Simulation summary

AM05 predicts that Ga₂Zr₂La (100) in I4/mmm, tetragonal (6.4 Å film) has a DOS near EF (about ±0.2 eV) of 1.157 states/eV per atom.
DFT-PBEsol gives chalcopyrite AlAgS₂ in I-42d, tetragonal a unit-cell edge length a of 5.628 Å and a cell length c of 10.45 Å. When it is measured, a = 5.707, c = 10.28 Å (chalcopyrite, 298 K).
MACE-MPA-0 (machine-learned potential) gives La₈SiSb₅Bi₂ in I-42d, tetragonal (far pair) an E_int of the pair (< 0 for attraction) of 0.004 eV.
DFT-PBEsol predicts that SnGaOs₄W₂ in P4/mmm, tetragonal has a DOS near EF (about ±0.4 eV) of 0.716 states/eV per atom and an excess enthalpy over a mechanical mixture of P4/mmm WOs₂Ga and P4/mmm WOs₂Sn of 11.06 meV atom⁻¹.
DFT-PBEsol gives a neutral vacancy on the O sublattice in Ba₃SeO₆ in R-3, rhombohedral (30-atom cell, from the pure elements) a defect formation enthalpy ΔHf of 2.82 eV.
SevenNet-l3i5 (machine-learned potential) gives Co₇Rh₃ (010) in Amm2, orthorhombic (12.8 Å film) a surface formation energy of 2.10 J m-2.
r2SCAN+D3(BJ) predicts that NbSe2H in R3m has an average volume per atom of 16.8 Å3/atom.
DFT (r2SCAN) predicts that MnFe2Co3Ni6 in P2/m has a DOS near EF (about ±0.4 eV) of 0.678 states/eV per atom, a near-EF spin polarization of -57.75 % and a largest local spin magnetic moment μ_spin of 3.495 μ_B.